DFT results

According to RPBE, S substituting for Al at the Σ3 (112)[1-10] symmetric tilt grain boundary in CsCl-type RuAl (1.15 solute atoms per nm²) (remark: not checked against measurements) has an E_seg at the most stable site vs. the same site type in bulk RuAl (negative if bound) of -0.33 eV.